Computed values

Task: estimate the DFT (r2SCAN) result for the N vacancy paired with Ca at the Ga position in wurtzite gallium mononitride (charge state +2) (remark: the vacancy's electrons may be shared out unevenly).
Answer: average net Bader charge of 3 nitrogen atoms at a distance of 2.7 Å from the defect centre -1.65 e, average net Bader charge of 3 gallium atoms at a distance of 2.8 Å from the defect centre 1.45 e, Bader partial charge q on one nitrogen atom lying 3.0 Å from the defect center -1.61 e, Bader partial charge q on one gallium atom lying 3.1 Å from the defect center 1.61 e, average net Bader charge of 4 nitrogen atoms at a distance of 3.3 Å from the defect centre -1.59 e and average net Bader charge of 2 gallium atoms at a distance of 3.4 Å from the defect centre 1.62 e

Q: What does r2SCAN on r2SCAN+rVV10 geometries give for an N atom (in a molecule with no bond to the surface; bonded to 2 C and Ta; one of 3 alike) of intact adsorbed Ta(NtBu)(NEt2)3 on (0001)-oriented β-Si<sub>3</sub>N<sub>4</sub> with surface concentrations of 6.0 × 10¹⁴ NH<sub>2</sub>/cm² and 6.0 × 10¹⁴ NH/cm² (surface concentration Γ = 0.67 nm⁻²)?
A: The Bader effective charge of nitrogen in the ground state is -1.29 e, the final-state Bader charge of N, including the core-hole charge is -1.19 e, the adsorbate Bader electron gain in the core-hole state (overstates charge transfer) is 0.05 and the CLS_max − CLS_min for N 1s over like atoms (initial state) is 0.26 eV.